Calculated properties

1. Pd4Ag5Sn3 [P3m1], Cd-for-Ag substitution (Cd_Ag) (site 2 of 5), site fraction 1/20: r2SCAN+D3(BJ)-ATM+SOC (remark: doubtful: it includes the strain energy of another functional's geometry) substitution energy E_sub -0.05 eV
2. MoSi2-type Au2Al, Zn-for-Al substitution (Zn_Al), site fraction 1/16: hybrid DFT (HSE06) substitution energy E_sub 0.51 eV
3. stannite Cu2CdSnS4 [I-42m], Co-for-Sn substitution (Co_Sn), site fraction 1/4: DFT (r2SCAN) substitution energy E_sub 0.74 eV
4. Pt2Cu [P3m1], Mn-for-Cu substitution (Mn_Cu) (next to 3 Cu and 9 Pt), site fraction 1/12: SevenNet-0 (machine-learned potential) substitution energy E_sub -0.79 eV
5. Rh2Ni2AsP [P4mm], Cu-for-Rh substitution (Cu_Rh) (next to 1 P), site fraction 1/8: PET-MAD-S 1.6 (machine-learned potential) substitution energy E_sub 1.15 eV
6. Zr5SnGe2 [Fmmm], Sb-for-Ge substitution (Sb_Ge), site fraction 1/8: DFT (r2SCAN) substitution energy E_sub 0.32 eV
7. Hg5O4Cl2 [Ibam], S-for-O substitution (S_O), site fraction 1/16: DFT-PBEsol substitution energy E_sub 0.46 eV
8. Ti6Ir7Al16 [Fm-3m], Cd-for-Al substitution (Cd_Al) (13-fold site), site fraction 1/16: hybrid DFT (HSE06) substitution energy E_sub 2.03 eV
9. Cu3AsS4 [I-42m], C substituting for S, 1 in 16: DFT (r2SCAN) substitution energy E_sub 3.45 eV
10. Zr5N2 [P-1], Ti-for-Zr substitution (Ti_Zr) (site 2 of 3), site fraction 1/20: DFT-PBEsol substitution energy E_sub 0.14 eV
11. BaCu4As2 [R-3m], S-for-As substitution (S_As), site fraction 1/8: DFT-PBEsol substitution energy E_sub -0.37 eV
12. AgAlTe2 [I-42d], Gd substituting for Ag, 1 in 10: DFT-PBEsol (remark: doubtful) substitution energy E_sub 0.22 eV
13. LiBaP [P-6m2], Sc-for-Ba substitution (Sc_Ba), site fraction 1/8: r2SCAN+rVV10 substitution energy E_sub 1.84 eV
14. VMoO5 [P4/n], La substituting for Mo, 1 in 4: DFT (r2SCAN) (remark: doubtful) substitution energy E_sub -2.30 eV
15. SrSn2 [P-3m1], Zn-for-Sn substitution (Zn_Sn), site fraction 1/18: PET-OMAD-S (machine-learned potential) substitution energy E_sub 0.42 eV
16. Rb2Sb2SSe3 [P1], P substituting for Se (site 1 of 3), 1 in 12: MS-B86bl (remark: doubtful: it includes the strain energy of another functional's geometry) substitution energy E_sub 1.82 eV
17. Pb5CdS3Se3 [Pmm2], Cl substituting for S (site 1 of 3), 1 in 6: DFT-PBEsol substitution energy E_sub -0.19 eV
18. Heusler NbRu2Al, Mg-for-Al substitution (Mg_Al), site fraction 1/8: BEEF-vdW (remark: doubtful: it includes the strain energy of another functional's geometry) substitution energy E_sub 1.51 eV
19. D03-ordered Fe3Al, Sb-for-Fe substitution (Sb_Fe) (next to 8 Fe), site fraction 1/24: DFT-PBEsol substitution energy E_sub 1.16 eV
20. Ti2W2C3 [R3m], Nb-for-Ti substitution (Nb_Ti) (3-fold site), site fraction 1/8: hybrid DFT (HSE06) substitution energy E_sub 0.30 eV
21. MgCu2SiSe4 [Pmn21], Ge substituting for Si, 1 in 4: vdW-DF3-opt1 substitution energy E_sub 0.47 eV
22. thortveitite-type In2Ge2O7 [C2/m], Te-for-Ge substitution (Te_Ge), site fraction 1/6: hybrid DFT (HSE06) substitution energy E_sub 3.86 eV
23. Y2RhSi2 [C2/m], Pt substituting for Rh, 1 in 6: DFT (r2SCAN) substitution energy E_sub -0.37 eV
24. WGe2 [I4/mmm], Zr-for-W substitution (Zr_W), site fraction 1/9: hybrid DFT (HSE06) (remark: doubtful: it includes the strain energy of another functional's geometry) substitution energy E_sub -1.20 eV